{"formula": "monoclinic HfO₂", "case": "N–N complex (Nᵢ–Nᵢ), charge +4, Ci symmetry, local vibrational mode: the 3rd highest of 5, shared by the defect's N and N", "xc": "HSE06 at r2SCAN's lattice", "remark": "its lab check passed, but had no case like this", "harmonic vibrational wavenumber [cm^-1]": 1009}
{"formula": "NH₂/H-terminated Si(100)-(2×1) (one of each per dimer, all NH₂ on the same side of the dimer row)", "case": "loss peak (mostly the Si-H stretch of SiH bonded to three Si) in the infrared difference spectrum (after less before, reacting groups only, field normal to the surface, 20 cm-1 line width) of the step N-H* + SiMe3(NMe2) → N-SiMe3* + HNMe2, supercell cross-section 1.2 nm²", "xc": "r2SCAN+rVV10", "remark": "the product may have lower forms", "ω_harm [cm^-1]": 2123}
{"formula": "OH/H-terminated Ge(100)-(2×1) (one of each per dimer, all OH on the same side of the dimer row)", "case": "band of the antisymmetric C-H stretch of CH3 bonded to Si (6 modes per cell) at the reacting site after the step O-H* + SiMe3(NMe2) → O-SiMe3* + HNMe2, supercell cross-section 1.3 nm²", "xc": "r2SCAN+rVV10", "remark": "the product may have lower forms", "harmonic freq. (intensity-weighted avg.) [cm^-1]": 3095, "anharmonic frequency (Morse estimate) [cm^-1]": 2967, "harmonic wavenumber after deuteration (H → D) [cm^-1]": 2288}
{"formula": "hydroxylated α-cristobalite SiO₂(101) (single silanols, 4.9 OH/nm²)", "case": "band of the O-H stretch of weakly hydrogen-bonded OH bonded to Si (the lower in wavenumber of 2 such; one mode per cell) at the reacting site after the step O-H* + HfCl4 → O-HfCl3* + HCl, supercell cross-section 1.6 nm²", "xc": "PBEsol", "remark": "such values missed their lab check in r2SCAN+rVV10; the product may have lower forms", "ω_harm [cm^-1]": 3441}
{"formula": "4H-SiC", "sg": "P63mc", "case": "Si on C's site next to interstitial H, 4H polytype, charge -1, Cs symmetry, local vibrational mode: the 2nd highest of 3", "xc": "RPBE at r2SCAN's lattice", "harmonic vibrational wavenumber [cm^-1]": 1427}
{"formula": "(0001)-oriented β-Si₃N₄ with 6.0 NH₂ and 6.0 NH surface species per nm²", "case": "band of the antisymmetric N-H stretch of hydrogen-bonded NH2 bonded to Si (the lower in wavenumber of 2 such; 3 modes per cell) at the reacting site after the step N-MoF5* + NH3 → N-MoF4(NH2)* + HF (earlier: MoF6 binds at N-H and loses F as HF; one surface proton had also moved), supercell cross-section 1.5 nm²", "xc": "PBEsol", "remark": "such values missed their lab check in r2SCAN+rVV10; the product may have lower forms", "harmonic freq. (intensity-weighted avg.) [cm^-1]": 3455}
{"formula": "hydroxylated α-Al₂O₃(11̄02) (4.1 terminal OH/nm², 4.1 bridging OH/nm²)", "case": "band of the bend of OH bonded to three Al (the higher in wavenumber of 2 such; 5 modes per cell), supercell cross-section 1.2 nm²", "xc": "r2SCAN+rVV10", "remark": "such values missed their lab check in r2SCAN+rVV10", "harmonic freq. (intensity-weighted avg.) [cm^-1]": 1239, "harmonic wavenumber after deuteration (H → D) [cm^-1]": 912}